Computed values

crystal	case	method	remark	molecular adsorption energy (negative if bound) [eV]
amorphous HfO2 with 6.7×10¹⁴ OH/cm²	methoxo(methyl)bis(methylcyclopentadienyl)hafnium adsorbed on a full inhibitor layer of bis(dimethylamino)dimethylsilane (bound by SiMe2(NMe2)2 + H* → SiC4H12N* + C2H7N; 1.7 per nm²), less one molecule per cell,, 1.19 nm² surface unit cell	ωB97M-V//r2SCAN+rVV10	not checked against measurements; one patch of a glass that a learned potential made	-1.55
bare (0001) face of ruthenium	HfI4 adsorbed on a full inhibitor layer of 3-hexyne (bound by hexyne → C6H9* + ½ H2; 3.2 per nm²), 1.57 nm² surface unit cell	optB88-vdW//r2SCAN+rVV10	not checked against measurements	-0.73
amorphous SiO2 with 4.1×10¹⁴ OH/cm²	trimethylaluminium adsorbed on a full inhibitor layer of acetic acid (bound by AcOH + OH* → C2H3O2* + H2O; 3.4 per nm²), less one molecule per cell,, 1.45 nm² surface unit cell	r2SCAN+rVV10	not checked against measurements; one patch of a glass that a learned potential made; the slab has a lower form	-1.13
bare (110) face of tungsten	MoCl5 adsorbed on a full inhibitor layer of benzenethiol (bound by PhSH → C6H5* + S* + ½ H2; 2.0 per nm²), 1.48 nm² surface unit cell	rev-vdW-DF2//r2SCAN+rVV10	not checked against measurements; the inhibitors move aside, over an unknown barrier	-1.83
native oxide of tungsten, modeled as amorphous WO3 with 4.1 OH per nm²	MoO2Cl2 adsorbed on a full inhibitor layer of ethanol (bound by EtOH + OH* → C2H5O* + H2O; 3.4 per nm²), less one molecule per cell,, 1.46 nm² surface unit cell	ωB97M-V//r2SCAN+rVV10	not checked against measurements; one patch of a glass that a learned potential made	-0.81
bare (111) face of copper	H2O adsorbed on a full inhibitor layer of pyridine (bound by pyridine → C5H4N* + ½ H2; 4.7 per nm²), 1.48 nm² surface unit cell	optB88-vdW//r2SCAN+rVV10	r2SCAN+rVV10 missed its lab check on layers' densities and losses	-0.32
Cu2O(100) with 5.6 bridging OH per nm² (a model of copper's native oxide)	tricarbonyl(trimethylenemethane)ruthenium adsorbed on a full inhibitor layer of butanethiol (bound by BuSH + OH* → C4H9S* + H2O; 5.6 per nm²), less one molecule per cell,, 1.43 nm² cell	HSE06-D3(BJ)//r2SCAN+rVV10	not checked against measurements	-0.54
bare (110) face of molybdenum	bis(tert-butylimido)bis(dimethylamido)molybdenum adsorbed, 1.54 nm² surface unit cell	optB88-vdW//r2SCAN+rVV10	not checked against measurements	-4.65
clean C54-TiSi2(001)	tricarbonyl(trimethylenemethane)ruthenium adsorbed on a full inhibitor layer of trimethoxy(propyl)silane (bound by Si(nPr)(OMe)3 → SiC5H13O2* + CH3O*; 1.3 per nm²), 1.57 nm² surface unit cell	rev-vdW-DF2//r2SCAN+rVV10	not checked against measurements; the slab has a lower form	-0.60
hydroxylated m-ZrO2(-111) slab carrying 4.5 bridging OH per nm²	H2O adsorbed on a full inhibitor layer of acetic acid (bound by AcOH + OH* → C2H3O2* + H2O; 4.5 per nm²), 1.33 nm² surface unit cell	HSE06-D3(BJ)//r2SCAN+rVV10	r2SCAN+rVV10 missed its lab check on layers' densities and losses	-1.13
amorphous Ta2O5 with 4.7×10¹⁴ OH/cm²	tricarbonyl(trimethylenemethane)ruthenium adsorbed on a full inhibitor layer of (dimethylamino)trimethylsilane (bound by SiMe3(NMe2) + H* → SiC3H9* + C2H7N; 3.9 per nm²), 1.27 nm² surface unit cell	ωB97M-V//r2SCAN+rVV10	not checked against measurements; one patch of a glass that a learned potential made; the slab has a lower form	-0.62
amorphous Al2O3 with 7.2×10¹⁴ OH/cm²	dicarbonyl(methylcyclopentadienyl)(nitrosyl)molybdenum adsorbed on a full inhibitor layer of (dimethylamino)trimethylsilane (bound by SiMe3(NMe2) + H* → SiC3H9* + C2H7N; 2.7 per nm²), less one molecule per cell,, 1.11 nm² surface unit cell	ωB97M-V//r2SCAN+rVV10	not checked against measurements; one patch of a glass that a learned potential made; the slab has a lower form	-1.07
amorphous Si3N4 with 4.3 NH2 and 4.3 NH per nm², carrying the product of N-H* + Ru(C6H6)(chd) → N-Ru(C6H6)(chd·H)*	H2 adsorbed, 1.16 nm² surface unit cell	r2SCAN+rVV10	not checked against measurements; one patch of a glass that a learned potential made; the precursor's own reaction is doubtful; the slab has a lower form	-0.12